DFT results

1. Li2AgIn8 (space group P4/mmm): r²SCAN plasma frequency 6.83 eV, rms Fermi velocity 11.0 ×10⁵ m/s, resistivity times mean free path 12.1 ×10⁻¹⁶ Ω m², lowest plasma frequency 6.53 eV, highest plasma frequency 6.98 eV, resistivity times mean free path along best axis 11.7 ×10⁻¹⁶ Ω m²
2. Lu2Co2Pb (space group Cmmm): r²SCAN plasma frequency 3.47 eV, rms Fermi velocity 6.09 ×10⁵ m/s, resistivity times mean free path 26.0 ×10⁻¹⁶ Ω m², lowest plasma frequency 1.71 eV, highest plasma frequency 4.70 eV, resistivity times mean free path along best axis 14.9 ×10⁻¹⁶ Ω m²
3. Y4Ru3Cu (space group P4/mmm): r²SCAN plasma frequency 4.37 eV, rms Fermi velocity 5.69 ×10⁵ m/s, resistivity times mean free path 15.7 ×10⁻¹⁶ Ω m², lowest plasma frequency 4.14 eV, highest plasma frequency 4.81 eV, resistivity times mean free path along best axis 14.1 ×10⁻¹⁶ Ω m²
4. MgNi2Ga2 (space group P4/mbm): r²SCAN plasma frequency 4.83 eV, rms Fermi velocity 6.35 ×10⁵ m/s, resistivity times mean free path 13.9 ×10⁻¹⁶ Ω m², lowest plasma frequency 4.75 eV, highest plasma frequency 4.88 eV, resistivity times mean free path along best axis 12.9 ×10⁻¹⁶ Ω m²
5. TaS5 (space group P21/m): r²SCAN+rVV10 plasma frequency 2.67 eV, rms Fermi velocity 4.63 ×10⁵ m/s, resistivity times mean free path 33.4 ×10⁻¹⁶ Ω m², lowest plasma frequency 0.81 eV, highest plasma frequency 4.26 eV, resistivity times mean free path along best axis 13.1 ×10⁻¹⁶ Ω m²
6. LaPt2Si2 (space group P21/c): r²SCAN plasma frequency 3.54 eV, rms Fermi velocity 4.90 ×10⁵ m/s, resistivity times mean free path 20.0 ×10⁻¹⁶ Ω m², lowest plasma frequency 1.75 eV, highest plasma frequency 4.86 eV, resistivity times mean free path along best axis 11.0 ×10⁻¹⁶ Ω m²
7. Sr3ZnAl (space group Cmcm): r²SCAN+rVV10 plasma frequency 2.52 eV, rms Fermi velocity 3.59 ×10⁵ m/s, resistivity times mean free path 32.1 ×10⁻¹⁶ Ω m², lowest plasma frequency 2.40 eV, highest plasma frequency 2.69 eV, resistivity times mean free path along best axis 29.6 ×10⁻¹⁶ Ω m²
8. LaCo3Si2 (space group P6/mmm): r²SCAN plasma frequency 4.10 eV, rms Fermi velocity 5.47 ×10⁵ m/s, resistivity times mean free path 16.4 ×10⁻¹⁶ Ω m², lowest plasma frequency 2.49 eV, highest plasma frequency 6.17 eV, resistivity times mean free path along best axis 7.64 ×10⁻¹⁶ Ω m²